Hf6IrSb2 in P31m, neutral Hf vacancy (13-fold site), 27-atom cell, from the pure elements by r²SCAN+D3(BJ) → E_f 2.77 eV
InGa5As3Sb3 in Pmm2, neutral arsenic antisite on the antimony site (site 1 of 3), supercell of 24 atoms by DFT-r2SCAN → mean radial displacement of the defect's first coordination shell (positive outward) -0.128 Å, largest host-atom relaxation distance 0.142 Å
Nb2WGe6 in C222 by DFT-PBEsol → isotropic aggregate VS 3.561 km s⁻¹, Debye temperature from elastic wave velocities 469.4 K
Fe3PtNi2 in Cmmm by DFT-PBEsol → a-axis length 3.605 Å, lattice parameter b 10.70 Å, cell parameter along the c axis 3.633 Å, ρ_calc 11.37 g cm⁻³, nearest-neighbor distance averaged over all atoms 2.496 Å, closest atom–atom distance 2.457 Å
MoRuNi, slab cut parallel to the (010) plane, ≈8-Å-thick layer, indices in the ordered crystal's lattice basis by DFT-PBEsol → density of states within about 0.2 eV of the Fermi energy 1.139 states/eV per atom
In3AlPAs3 in Pmm2, aluminum-site mercury, site fraction 1/4 by DFT-r2SCAN → a-axis length 4.224 Å, lattice parameter b 4.207 Å, cell parameter along the c axis 11.97 Å, average of the 4 shortest interatomic distances from the doping site 2.625 Å, ΔV/V (per-atom volumes) 1.299 %
Ba2Au3SnSb4 in C222, Sr substituting for Ba, 1 in 6 by PET-OMAD-S (machine-learned potential) → energy of substitution 0.37 eV
ScRhGe in Pnma, (010) facet, 8.2 Å thick layer by EV93 → density of states within about 0.2 eV of the Fermi energy 0.648 states/eV per atom
triclinic BiTaO4, oxygen-site carbon (site 2 of 8), doped with 3.12% carbon by DFT-HSE06 → a-axis length 5.612 Å, lattice parameter b 7.817 Å, cell parameter along the c axis 7.794 Å, average of the 2 shortest interatomic distances from the doping site 2.232 Å, ΔV/V (per-atom volumes) 1.404 %
Hf2Au3Cu in P4mm by DFT-PBEsol → stiffness matrix element C33 289.9 GPa, stiffness matrix element C44 63.51 GPa, Poisson's ratio (Voigt–Reuss–Hill average) 0.392
SrZnSb2 in I4/mmm, (100) facet, 6.5 Å thick layer by HISS (remark: doubtful: the k-mesh, or the interpolation on it, may be too coarse) → E_vac − EF 4.27 eV
Zr2PdAl in P4/mmm, (110) facet, 10.6 Å thick layer by DFT-HSE06 → E_vac − EF 3.86 eV
La4Ge2As in I-42d, germanium-site gallium, site fraction 1/8 by WC → density of states within about 0.4 eV of the Fermi energy 0.757 states/eV per atom
Fe3Co4, slab cut parallel to the (001) plane, approx. thickness: 10 Å, orientation: {100} (parent cubic basis) by HISS → density of states within about 0.2 eV of the Fermi energy 0.315 states/eV per atom, spin polarization around the Fermi energy -34.69 %, maximum local spin moment 3.248 μ_B
TiV3Ru2Si4 in Amm2 by DFT-r2SCAN (remark: doubtful: the cell and its end members may not have kept one structure) → mixing energy relative to Ti2RuSi2 and V2RuSi2 in the P4/mbm structure 13.75 meV atom⁻¹
In3AlAs2Sb2 in Pmm2, Se substituting for As (next to 4 In), 1 in 8 by DFT-r2SCAN → a-axis length 4.409 Å, lattice parameter b 4.447 Å, cell parameter along the c axis 12.47 Å, average of the 4 shortest interatomic distances from the doping site 2.773 Å, ΔV/V (per-atom volumes) 1.201 %
IrGe in Pnma by DFT-r2SCAN → density of states within about 0.2 eV of the Fermi energy 0.524 states/eV per atom
MoCo2 in Cmcm by DFT-PBEsol → density of states within about 0.2 eV of the Fermi energy 1.124 states/eV per atom, polycrystalline shear modulus in the Voigt-Reuss-Hill approximation 133.1 GPa, polycrystalline Young's modulus (Hill) 345.6 GPa, Poisson's ratio (Voigt–Reuss–Hill average) 0.299, polycrystalline longitudinal sound velocity 6.749 km s⁻¹, isotropic aggregate VS 3.617 km s⁻¹
ZrCr3Mo3P4 in P-6m2 by PBEsol+DMFT → maximum dynamically screened moment of a d shell in the paramagnetic state 0.972 μ_B, largest instantaneous d-electron local moment 2.191 μ_B, quasiparticle mass renormalization 1.810
SnGe9Si2 in Cm, germanium-site bismuth (site 4 of 9), site fraction 1/27 by MS-PBEl → theoretical energy gap between occupied and unoccupied states 0.000 eV
Rh2Cu5 in P-1, Zn substituting for Cu (next to 8 Cu and 4 Rh), 1 in 20 by DFT-r2SCAN → density of states within about 0.4 eV of the Fermi energy 0.877 states/eV per atom
Hf2ZrTiO8 in Pm, neutral zirconium antisite on the hafnium site (site 2 of 2), supercell of 24 atoms by DFT-PBEsol → mean radial displacement of the defect's first coordination shell (positive outward) 0.007 Å, largest host-atom relaxation distance 0.015 Å
CaCuPtO4 in Imma, neutral copper vacancy, supercell of 28 atoms by DFT-PBEsol (remark: doubtful: the moment doesn't fit the electron count, so bands are partly filled on this k-mesh) → M_tot per cell 1.33 μ_B, maximum local spin moment 0.457 μ_B
Y5Sc3As4P4 in C2/m by DFT-PBEsol → volume 21.4 Å³ per atom
TiRuCoGe in F-43m, neutral germanium antisite on the cobalt site, supercell of 32 atoms by DFT-r2SCAN → density of states within about 0.4 eV of the Fermi energy 0.405 states/eV per atom, spin polarization around the Fermi energy 71.90 %, M_tot per cell 8.976 μ_B, maximum local spin moment 1.274 μ_B
MgO2 in Pa-3, Sb substituting for Mg, 1 in 16 by mBJ → M_tot per cell 1 μ_B, maximum local spin moment 0.094 μ_B
Ca2LaTaO6 in C2/m by SevenNet-0 (machine-learned potential) → heat of formation -3.13 eV/atom
ScGaAl in P-6m2, gallium-site zinc, site fraction 1/12 by DFT-PBEsol → energy of substitution 0.17 eV
U2N3 in P-3m1 by DFT-PBEsol → density of states within about 0.4 eV of the Fermi energy 1.271 states/eV per atom, spin polarization around the Fermi energy 59.87 %, maximum local spin moment 1.107 μ_B
baryte-type CsMnO4, (001) facet, 4.0 Å thick layer by SG4 → IP 6.98 eV
Cd4S3Te in R3m, (11-20) facet, 6.3 Å thick layer by DFT-HSE06 → theoretical band gap Eg 2.41 eV
Mg2CdHgTe4 in P3m1 by DFT-PBEsol → heat of formation -0.54 eV/atom